Calculated properties

With PBEsol+D3(BJ), we obtain for RbCaInP2 (P-4m2) (+2.4% equibiaxial strain in (001)) a strain-induced change in total energy of 7.315 meV per atom and an average in-plane stress (tensile positive) of 1.570 GPa.
Calculations on beta-Si3N4 (P63/m) (-0.8% equibiaxial strain in (11-20)) with GFN1-xTB (tight binding) yield a strain-induced change in total energy of 1.580 meV per atom and an average in-plane stress (tensile positive) of -2.813 GPa.
With GGA-PBE, we obtain for Ba2HfPbO6 (P4/mmm) (remark: doubtful: the gap is so narrow that the bands may be inverted) an electron band mass of 0.16 m_0.
With revPBE, we obtain for WBiI (P-6m2) (at 4 GPa) a DOS near EF (about ±0.2 eV) of 0.867 states/eV per atom.